DFT results

BaEr<sub>4</sub>Si<sub>5</sub>O<sub>17</sub> in P2<sub>1</sub>/m was studied in DFT-r2SCAN (remark: 4f levels left out), where its bandgap pressure coefficient α<sub>P</sub> equals 43.3 meV/GPa, its theoretical dE_g/d ln V equals -5.35 eV, its theoretical direct-gap volume deformation potential a<sub>V</sub> equals -5.05 eV and its incompressibility K equals 124 GPa.
Within r2SCAN+U, Cs<sub>2</sub>KMoF<sub>6</sub> in Fm-3m is found to have a net magnetic moment μ of 0.30 Bohr magnetons per atom.
tetrabasic lead sulfate (Pb<sub>5</sub>O<sub>4</sub>(SO<sub>4</sub>)) was studied in DFT-r2SCAN, where its average volume of lead atoms by Bader partitioning equals 26.4 Å3, its average volume of sulfur atoms by Bader partitioning equals 3.7 Å3 and its average volume of oxygen atoms by Bader partitioning equals 14.9 Å3.
Within DFT-r2SCAN, Mg<sub>14</sub>CrZn in P-6m2 is found to have a net magnetic moment μ of 0.00 Bohr magnetons per atom.
Within r2SCAN+rVV10, Sb<sub>8</sub>Se<sub>3</sub> in R-3m (remark: metallic, and in good metals electrons carry most of the heat) is found to have a K/μ of 1.58, a compressional wave velocity of 3.36 km s⁻¹, a transverse wave speed c<sub>T</sub> of 1.97 km s⁻¹, a Debye sound velocity v<sub>D</sub> of 2.18 km s⁻¹, a T<sub>Debye</sub> of 211 K and a minimum lattice thermal conductivity of 0.43 W/m-K.
C<sub>38</sub>H<sub>30</sub>Ge<sub>2</sub>O<sub>2</sub>Pt in P-1 was studied in r2SCAN+rVV10 shifted to the HSE06 gap, where its zero-frequency electronic refractive index equals 1.87, its ε<sub>∞</sub> equals 3.51, its refractive index at a wavelength of 589 nm equals 1.94, its long-wavelength Δn equals 0.102, its birefringence Δn at 589 nm equals 0.103 and its direct-transition absorption onset at α = 1 × 10⁴ cm⁻¹ equals 3.23 eV.
Sr6N3I2Cl in P-3m1 was studied in r2SCAN+rVV10, where its V<sub>zz</sub>(I) equals 18.9 ×10²¹ V/m², its (V<sub>xx</sub> − V<sub>yy</sub>)/V<sub>zz</sub> at the I site equals 0.00, its I NQCC (absolute value) equals 315 MHz, its frequency of the uppermost I NQR line equals 94.4 MHz, its V<sub>zz</sub>(Cl) equals 0.87 ×10²¹ V/m² and its (V<sub>xx</sub> − V<sub>yy</sub>)/V<sub>zz</sub> at the Cl site equals 0.00.
KIO<sub>2</sub>Cl<sub>2</sub> in Cmcm was studied in r2SCAN+rVV10, where its mean net atomic charge of K from Bader analysis equals 0.87 e, its mean net atomic charge of I from Bader analysis equals 2.44 e, its mean net atomic charge of Cl from Bader analysis equals -0.57 e and its mean net atomic charge of O from Bader analysis equals -1.08 e.
Li8N2Po in I41md was studied in r2SCAN + spin-orbit coupling, where its spin-orbit-induced spin splitting in the valence band equals 0.00 meV, its conduction-band spin splitting equals 2 meV and its linear spin-splitting coefficient of the conduction band equals 0.14 eV Å.
Within DFT-r2SCAN, VMo5 in Cmmm is found to have a single-crystal elastic constant C11 of 411 GPa, a single-crystal elastic constant C12 of 155 GPa, a single-crystal elastic constant C13 of 218 GPa, a single-crystal elastic constant C22 of 478 GPa, a single-crystal elastic constant C23 of 155 GPa and a single-crystal elastic constant C33 of 409 GPa.
Within r2SCAN shifted to the HSE06 gap, Rb<sub>2</sub>AgF<sub>6</sub> in C2/m is found to have an index of refraction at 589 nm for light polarized 9° from the c-axis of 1.76, a refractive index along the b axis at 589 nm of 1.83 and an index of refraction at 589 nm approximately perpendicular to the bc-plane of 1.98.
Within DFT-r2SCAN, Ag<sub>2</sub>AsOF<sub>5</sub> in Imm2 is found to have an effective mass of holes in the c direction of 12 m_e, a hole eff. mass (b direction) of 23 m_e and a m*<sub>h</sub>,a of 42 m_e.
Ba7Sn3N2 in Cmmm was studied in DFT-r2SCAN, where its d<sub>NN</sub>(Ba–N) equals 2.50 Å, its shortest Sn–Sn distance equals 3.34 Å and its d<sub>NN</sub>(Ba–Sn) equals 3.66 Å.
Within DFT-HSE06, C<sub>9</sub>H<sub>12</sub>Br<sub>2</sub>CuN<sub>4</sub>O<sub>3</sub> in P-1 is found to have a theoretical band-gap energy of 2.66 eV.
PtAu<sub>2</sub>Zn in P4/mmm was studied in DFT-r2SCAN, where its shear modulus G equals 54.5 GPa, its Young's modulus (Y) equals 148 GPa, its Poisson's ratio (μ) equals 0.36, its density equals 17.1 g/cc, its incompressibility K equals 177 GPa and its universal anisotropy index A^U equals 0.44.
Within r2SCAN+rVV10, Tl<sub>2</sub>HfCl<sub>4</sub>F<sub>2</sub> in C2/m is found to have a formation energy of -2.29 eV atom⁻¹.
Within DFT-r2SCAN, Nb<sub>2</sub>Te<sub>2</sub>Se in C2/m is found to have a formation energy of -0.69 eV atom⁻¹.
Within DFT-r2SCAN, Y<sub>8</sub>Ni<sub>2</sub>S in C2/m is found to have a formation energy of -0.53 eV atom⁻¹.
RbNa<sub>2</sub>MnI<sub>6</sub> in P1 was studied in r2SCAN+U+rVV10, where its intraband plasma frequency equals 0.16 eV, its rms band velocity at the Fermi level equals 1.14 ×10⁵ m/s, its smallest principal plasma frequency equals 0.12 eV, its maximum plasma frequency equals 0.19 eV and its transport spin polarization equals 100 %.
Ca<sub>2</sub>CrPt<sub>4</sub>Ge<sub>3</sub> in P-4m2 was studied in DFT-r2SCAN, where its 3d orbital population per Cr atom (occupied states) equals 5.0, its normalized first moment of the occupied Cr 3d projected density of states about E<sub>F</sub> equals -1.85 eV, its 5d orbital population per Pt atom (occupied states) equals 9.1, its normalized first moment of the occupied Pt 5d projected density of states about E<sub>F</sub> equals -3.96 eV, its 4s orbital population per Ge atom (occupied states) equals 1.5 and its normalized first moment of the occupied Ge 4s projected density of states about E<sub>F</sub> equals -9.33 eV.
Within DFT-r2SCAN, CsRb<sub>2</sub>GdF<sub>6</sub> in C2/m is found to have an effective density of states at the valence band edge at room temperature of 1.8e+21 per cm³, a splitting between the top valence band and the next same-spin band of 0.01 eV and a depth of the opposite-spin valence-band top below the VBM of 0.76 eV.
Within r2SCAN+rVV10, K3ScBr6 in P21/c is found to have an energy separation ΔE to the next valence band of 0.00 eV.
Within DFT-r2SCAN, La<sub>6</sub>SnSb in P4/mmm is found to have a mean net atomic charge of La from Bader analysis of 0.61 e, a mean net atomic charge of Sn from Bader analysis of -1.87 e and a mean net atomic charge of Sb from Bader analysis of -1.79 e.
Within DFT-r2SCAN, Na<sub>2</sub>ZnGe<sub>2</sub>S<sub>6</sub> in Cc is found to have an average volume of sodium atoms by Bader partitioning of 10.6 Å3, an average volume of zinc atoms by Bader partitioning of 13.1 Å3, an average volume of germanium atoms by Bader partitioning of 12.6 Å3 and an average volume of sulfur atoms by Bader partitioning of 32.8 Å3.
K<sub>3</sub>Li(SeO<sub>3</sub>)<sub>2</sub> in P-3m1 was studied in DFT-r2SCAN, where its mean net atomic charge of K from Bader analysis equals 0.85 e, its mean net atomic charge of Li from Bader analysis equals 0.94 e, its mean net atomic charge of Se from Bader analysis equals 1.91 e and its mean net atomic charge of O from Bader analysis equals -1.22 e.
Li<sub>3</sub>La<sub>2</sub>PuSe<sub>6</sub> in C2/m was studied in r2SCAN+rVV10, where its m<sub>e</sub>* along b equals 8.1 m_e, its electron m* at 4° relative to [10−1] equals 11 m_e and its electron effective mass along [101] equals 42 m_e.
Within DFT-r2SCAN, Sc<sub>3</sub>Ag<sub>2</sub>Ga<sub>4</sub> in C2/m is found to have a reflectivity for light of wavelength 450 nm of 47 %, a reflectivity for light of wavelength 550 nm of 50 %, a reflectivity for light of wavelength 633 nm of 52 % and a reflectivity for light of wavelength 650 nm of 53 %.
Within DFT-r2SCAN, ScHfCo<sub>2</sub> in Fm-3m is found to have a mean atomic volume of 15.6 A^3/atom.
Within r2SCAN+rVV10, Y<sub>3</sub>Sb in P4<sub>2</sub>/n is found to have a DOS(E<sub>F</sub>) of 0.74 per eV per atom.
Within DFT-HSE06, Cr<sub>3</sub>Te<sub>4</sub> in C2/m is found to have a theoretical energy gap for one spin direction of 1.09 eV.
Hf<sub>2</sub>CuSb<sub>3</sub> in P-4m2 was studied in DFT-r2SCAN, where its mean net atomic charge of Hf from Bader analysis equals 1.50 e, its mean net atomic charge of Cu from Bader analysis equals -0.29 e and its mean net atomic charge of Sb from Bader analysis equals -0.90 e.
Within DFT-r2SCAN, MgZr<sub>3</sub>PdPt<sub>2</sub>In<sub>2</sub> in Amm2 is found to have a spectral extent of optical hyperbolicity of 0.32 eV and an average interband dielectric loss factor ε″ over the 800–2500 nm band of 28.